DFT results

formula; case; functional; remark; stable defect charge from VBM to CBM of amorphous InGaZnO4 [e]
substitutional silicon (Si_Ga) near the interface in an amorphous SiO2-on-InGaZnO4 stack, both layers amorphous; layer: amorphous InGaZnO4, distance from interface 2: 3.7 Å, bonded atoms: 5 O; HISS; "one site in one model; shallow levels aren't counted"; 1
Ge on Al's site near the interface of amorphous Al2O3 on amorphous InGaZnO4; 0.5 Å into the amorphous Al2O3 from interface 2, at a site bonded to 4 O; hybrid DFT (HSE06); "one site in one model; shallow levels aren't counted"; 1
V_O near the a-HfO2/a-InGaZnO4 interface; a-InGaZnO4 side of interface 2, d = 2.0 Å; hybrid DFT (HSE06); "one site in one model; shallow levels aren't counted; a nearby site is lower; a lower state of another sort isn't counted; a lower structure may be missing"; 2